MgAgAs [P4/nmm]; PET-OMAD-S (machine-learned potential); bulk elastic modulus 73 GPa